With HSE06 on r2SCAN geometries, we obtain for a Zn atom (bonded to 4 O at 1.92 to 2.01 Å) in non-crystalline Ga-Zn oxide of metal composition Ga:Zn = 1:5 (sample 1, generated by quenching, no defect introduced) (remark: such values missed their lab check; a learned potential made the glass; the sign means little, as η is near 1) an electric quadrupole interaction constant C_Q(⁶⁷Zn) of 15.8 MHz.
Calculations on the reaction Ge2H6(g) → GeH3* + GeH3* (dissociative adsorption) at two bonded surface atoms (bare Si and bare Si) on otherwise H-passivated Si(110) surface (surface supercell of 1.25 nm²) with RPBE//r2SCAN+rVV10 (remark: r2SCAN+rVV10 missed its lab check on barriers; other bonds change too; the product isn't quite the equation's) yield an activation energy of the reverse reaction of 0.81 eV.
With HISS, we obtain for Co on Hf's site in monoclinic HfO2 (P21/c) (net spin 4 μB at charge -1 and 3 μB at charge -2) (remark: such values missed their lab check) an E(q = -1, Req of q = -2) − E(q = -1, Req of q = -1) of 1.05 eV, a SHR in charge state -1, from the geometry of charge state -2 of 22, an accepting-mode phonon energy ħΩ for charge state -1, along the -1/-2 configuration coordinate of 42 meV, an E(q = -2, Req of q = -1) − E(q = -2, Req of q = -2) of 1.10 eV, a SHR in charge state -2, from the geometry of charge state -1 of 24 and an accepting-mode phonon energy ħΩ for charge state -2, along the -1/-2 configuration coordinate of 40 meV.
Calculations on the reaction Cl* + AlMe2* → AlMe2Cl (ligand's removal by a reducing agent's fragment; following AlMe2Cl → AlMe2* + Cl*; the grafted Al is bonded to three Mo of the surface) on adsorbate-free Mo(110) (surface supercell of 1.12 nm²) with RPBE//r2SCAN+rVV10 (remark: not checked against measurements) yield a reaction energy to the separated products of 1.32 eV, a surface reaction energy excluding product desorption of 0.40 eV and a desorption energy of the volatile product of 0.92 eV.
Calculations on an O atom (bonded to 2 Ga and 2 Zn; to 2 Ga and 1 Zn without the defect; 2.75 Å from the defect) at an O vacancy holding two H (charge +2; as one H on metal and a hydroxyl; the missing O was bonded to 2 In and 2 Zn; nearest metals In at 2.0 Å, In at 2.2 Å, Zn at 2.2 Å, Zn at 2.3 Å and Ga at 3.4 Å) in low-density a-InGaZnO4 (ρ = 5.24 g/cm³) with LAK on r2SCAN geometries (remark: such values missed their lab check; a learned potential made the glass) yield an oxygen-17 quadrupolar coupling C_Q of 3.20 MHz.
With r2SCAN+rVV10, we obtain for a tetragonal P4mm BaTiO3(001) ferroelectric capacitor with Al(001) electrodes under short-circuit boundary conditions (17 cation planes thick, ending in BaO, fcc Al strained to fit the film, abrupt single-domain model, planes counted from the interface that the polarization points away from) (remark: not checked against measurements; an electrode reconstructed) an out-of-plane polar cation–anion displacement in cation layer 13 of -0.09 Å, an out-of-plane polar cation–anion displacement in cation layer 14 of -0.15 Å, an out-of-plane polar cation–anion displacement in cation layer 15 of -0.16 Å, an out-of-plane polar cation–anion displacement in cation layer 16 of -0.20 Å and an out-of-plane polar cation–anion displacement in cation layer 17 of -0.53 Å.
Calculations on an O atom (in a molecule with no bond to the surface; bonded to C; accepting an H bond from O) of intact adsorbed acetic acid on α-cristobalite SiO2(101) slab terminated by 2.4 Me3SiO and 2.4 OH groups per nm² of surface (0.61 nm⁻² coverage) with r2SCAN ΔSCF on r2SCAN+rVV10 geometries (remark: not checked against measurements; one of several forms of this termination; at best metastable, as a reacted form is lower) yield an O 1s BE shift (reference: O attached to C in AcOH vapor) of -1.05 eV, an initial-state part of BE(O 1s) − BE(1s of C-bonded O in AcOH gas) of 0.13 eV and a final-state effect on the O 1s core-electron binding energy shift from O bonded to C in gaseous AcOH of -1.18 eV.
Calculations on Mg/Si co-doped rocksalt AlN with 25% Mg and 25% Si on the cation sites (relaxed lattice parameters and positions (zero stress), one Al24Mg12Si12N48 SQS, no configurational averaging) with r2SCAN (remark: the same calculation in r2SCAN+rVV10 missed its lab check) yield a total energy relative to the wurtzite structure of 378.4 meV per formula unit.
Calculations on a C atom (bonded to 3 H and C; 3.0 Å above the adsorbate-free surface's top heavy atom; one of 2 alike) of intact adsorbed AlEt3 on clean NiSi(010) (Pnma setting, b the shortest axis) (0.89 nm⁻² coverage) with r2SCAN ΔSCF on r2SCAN+rVV10 geometries (remark: its lab check passed, but had no case like this; the thin slab distorts; the surface is metastable, as it has a lower form; at best metastable, as a reacted form is lower) yield an EB(C 1s) (EF = 0, calibrated to one experimental line) of 284.14 eV.
Calculations on the gas-phase dissociative electron attachment e⁻ + SiMe2(NiPr2) → SiMe(NiPr2) + CH3⁻ with B2GP-PLYP-D3(BJ)//ωB97X-D3(BJ) (remark: not checked against measurements) yield a thermodynamic energy threshold E_thr at 0 K of 2.07 eV.
Calculations on the dissociation of adsorbed CF2O into adsorbed CF2 and O on Rh(211) with rev-vdW-DF2 yield a length of the breaking O-C bond in the transition state of 2.09 Å, a TS imaginary mode frequency with a frozen slab (absolute value) of 355 cm^-1, a net charge on the adsorbate at the saddle point (Bader partitioning) of -0.73 e and a zero-point energy contribution to the forward activation barrier of -0.04 eV.
Calculations on YCuSb2 (P4/nmm) (r2SCAN structure) with PBEsol yield an average Fermi velocity of 9.55 ×10⁵ m/s.
With HSE06 on r2SCAN geometries, we obtain for an O atom (neighbours Ga at 1.87 Å (which has 4 O), In at 2.10 Å (6 O), In at 2.11 Å (6 O); H at 2.11 Å; 2.11 Å from the defect) at interstitial H (charge 0; as H on metal; nearest metals Ga at 1.9 Å, Ga at 2.5 Å, In at 2.7 Å, Ga at 2.7 Å and In at 2.7 Å) in non-crystalline In-Ga oxide of metal composition In:Ga = 1:1 (remark: a learned potential made the glass; this form is never the stable one in HSE06) a Ns↑ − Ns↓ in the atom's PAW sphere of 0.005 electrons and a p-projected spin density integrated over the atomic PAW sphere of 0.145 electrons.
Calculations on anatase TiO2 with 4 interstitial H and 1 Ti vacancy in 8 formula units (lowest arrangement found, stress-free, space group P1) with PBEsol (remark: not checked against measurements) yield a wavenumber of the lowest-lying optic mode at the Brillouin-zone centre (27-atom cell, no LO–TO splitting) of 70 cm^-1 and a maximum optical phonon frequency at Γ (27-atom cell, LO–TO splitting neglected) of 3179 cm^-1.
With r2SCAN, we obtain for a Ta_Si center in β-Si3N4 (M_tot = 1 μ_B at q = 0, M_tot = 0 μ_B at q = -1) (remark: the spin is unsure; a lower electronic state was found; such energies were too low in their lab check) an Eem for electron capture at q = 0 (vertical, if radiative) of 0.35 eV, a vertical absorption energy for exciting an electron from the defect at charge -1 to the conduction band of 2.54 eV, a vertical photoluminescence energy for hole capture at charge -1 of 2.45 eV and a vertical valence-band-to-defect transition energy, initial charge 0 of 4.64 eV.
Calculations on tetragonal NaSn5 (P-421m, no. 113) (r2SCAN-optimized geometry) with PBEsol yield an average Fermi velocity of 10.9 ×10⁵ m/s.
With LAK on r2SCAN geometries, we obtain for a Ga atom (bonded to 4 O; 3.42 Å from the defect) at an O vacancy (charge +2; the missing O was bonded to 1 In and 3 Zn; nearest metals Zn at 2.4 Å, Zn at 2.4 Å, Zn at 2.4 Å, In at 2.6 Å and Zn at 3.1 Å) in amorphous 1:1:4 indium-gallium-zinc oxide (remark: such values missed their lab check; a learned potential made the glass; includes a lasting rearrangement of the glass) a ⁷¹Ga quadrupole coupling constant (C_Q) of 15.7 MHz.
With r2SCAN+rVV10, we obtain for polar orthorhombic (Pca21) Hf0.5Zr0.5O2 with Ce on 6.25% of the cation sites (0 GPa, one Hf15Zr15Ce2O64 quasirandom supercell, spatially uniform +P to −P switching, cross-plane oxygen motion through Pbcm) (remark: this method missed its lab check; real films switch at far lower fields) an ideal coercive field from the steepest point of the switching energy profile, forward of 15.1 MV/cm and an intrinsic coercive field for backward switching, from the steepest slope of the energy path of 15.1 MV/cm.
Calculations on the aqueous reaction H2O2 + H16Si10 (SMILES [SiH2]1[SiH]2[SiH2][SiH]3[SiH2][SiH]1[SiH2][SiH]([SiH2]2)[SiH2]3) → H2O + H16OSi10 (SMILES O[SiH]1[SiH]2[SiH2][SiH]3[SiH2][SiH]([SiH2]2)[SiH2][SiH]1[SiH2]3) (1 M undissociated species in pure water, implicit solvent only) with LC-ωPBE-D3(BJ)/SMD//B3LYP-D4 (remark: checked against only a few measurements) yield a ΔrG(25 °C) of -402.0 kJ mol⁻¹.
Calculations on V_O in amorphous In-Ga-Zn-O (In:Ga:Zn = 1:2:1 at. ratio) (mean across samples) with HSE06 + transition-state theory with r2SCAN prefactors (remark: a learned potential made the glass; not checked against measurements) yield an activation energy of the defect diffusion coefficient, charge +2, 100–400 °C of 1.52 eV.
Calculations on a K_i center in bixbyite Y2O3 with DD-RSH-CAM (remark: the carriers may be the host's own; a lower state may be missing; this method missed its lab check on levels) yield a luminescence band width at 300 K for capture of a hole by the defect with charge 0 of 0.71 eV.
With HSE06+rVV10 on r2SCAN+rVV10 geometries, we obtain for single Ta atom on freestanding pristine monolayer GaS (adsorbed state, 64-atom supercell of the sheet) a highest occupied eigenvalue aligned to the electrostatic vacuum potential on the atom's side of -5.40 eV and an E_LUMO vs. vacuum level on the side with the atom of -3.81 eV.
Calculations on missing O atom near the interface of amorphous SiO2 with amorphous InGaZnO4 (5.6 Å from interface 2 in a-SiO2, coordinated by 2 Si) with HSE06 (remark: one site in one model) yield a total spin moment in charge state +1 of 1 μB, a shortest Si-Si distance across the vacancy in charge state +1 of 2.75 Å and a largest atomic Hirshfeld spin population, on Si, charge state +1 of 0.34 μB.
Calculations on an In atom (with a share of the trapped electrons; neighbours O at 2.07, 2.14, 2.16 and 2.21 Å; nearest metal Ga at 2.68 Å; 2.1 Å from the defect) at an O vacancy holding one H (charge -1; as H on metal; the missing O was bonded to 1 In and 2 Ga; nearest metals Ga at 1.8 Å, Ga at 1.8 Å, In at 2.1 Å, Ga at 3.6 Å and Ga at 3.6 Å) in amorphous 2:3:1 indium-gallium-zinc oxide with HSE06 on r2SCAN geometries (remark: such values missed their lab check, which had only other elements; a learned potential made the glass; it may ionize in a larger cell; metals trap two of the electrons, and in HSE06 such forms are almost never as stable as charge +1) yield a C_Q(¹¹⁵In) of 363 MHz and a ηQ of 0.08.